{"formula": "alpha-tungsten monoboride", "sg": "I4₁/amd", "case": "W 4f, reference: tungsten, in space group 229", "xc": "DFT-r2SCAN", "Fermi-referenced E_B [eV]": 31.82, "core-level shift [eV]": 0.42, "core-level shift in the initial-state approximation [eV]": 0.53, "final-state relaxation component of ΔBE [eV]": -0.11}